Calculated properties

At the PBEsol+SOC level, an Al1 Au2 Ti1(110) slab (space group P4/mmm) (slab thickness = 6.5 Å) (remark: doubtful) shows a N(E) within ~0.2 eV of E_F of 0.839 states/eV per atom.
At the BEEF-vdW level, a Cu1 Rh3(11-20) slab (space group R-3m) (slab thickness = 6.7 Å) shows a N(E) within ~0.2 eV of E_F of 1.611 states/eV per atom.
According to optB88-vdW, the (010) surface of Hf2N (space group Pnnm) (10.9 Å film) has a N(E) within ~0.2 eV of E_F of 0.714 states/eV per atom.
At the TASK level, MgGa5 (space group C2/m) shows a N(E) within ~0.2 eV of E_F of 0.304 states/eV per atom.
At the GGA-PBEsol level, an Al2 Ge1 Sn1 Sr3(100) slab (space group Imm2) (slab thickness = 10.8 Å) shows a N(E) within ~0.2 eV of E_F of 0.705 states/eV per atom.
According to rev-vdW-DF2, a sheet of Zr3NbSe8 (space group R-3m) (1 layer) has a N(E) within ~0.2 eV of E_F of 0.382 states/eV per atom.
At the OFR2 level, Au2 Ge2 Sr1 (space group P4/nmm) shows a N(E) within ~0.2 eV of E_F of 0.418 states/eV per atom.
At the HSE level, an Au1 Sb1 Sn2(11-20) slab (space group R-3m) (slab thickness = 8.4 Å) shows a N(E) within ~0.2 eV of E_F of 0.374 states/eV per atom.
At the r²SCAN level, an Al2 Cu1 Pd6(001) slab (space group Fmmm) (slab thickness = 12.1 Å) shows a N(E) within ~0.2 eV of E_F of 0.282 states/eV per atom.
At the r2SCAN+D3(BJ) level, Al1 Rh8 (space group I4/mmm) shows a N(E) within ~0.2 eV of E_F of 1.431 states/eV per atom.
According to HISS+SOC, Pd1 Rh2 (space group P-3m1) has a N(E) within ~0.2 eV of E_F of 0.931 states/eV per atom and a Fermi velocity averaged over the Fermi surface of 5.008 10⁵ m/s.
According to optB88-vdW, Ag5 Cu4 (space group Fmmm) has a N(E) within ~0.2 eV of E_F of 0.273 states/eV per atom.
According to GGA-PBEsol, Au3In (space group Pmmn) has a N(E) within ~0.2 eV of E_F of 0.309 states/eV per atom.
According to r2SCAN+rVV10, a Co4 Cu1 Sc5(101) slab (space group P4/mmm) (slab thickness = 12.0 Å) has a N(E) within ~0.2 eV of E_F of 0.626 states/eV per atom.
According to r²SCAN, a Co1 Ni2 W1(100) slab (space group I4/mmm) (slab thickness = 7.0 Å) (remark: doubtful: the cells may be in different spin or electronic states, so their differences needn't come from the stated change) has a N(E) within ~0.2 eV of E_F of 1.098 states/eV per atom.
At the r²SCAN level, a Mo2 Nb1 Ta1(110) slab (space group P4/mmm) (slab thickness = 4.5 Å) shows a N(E) within ~0.2 eV of E_F of 1.314 states/eV per atom.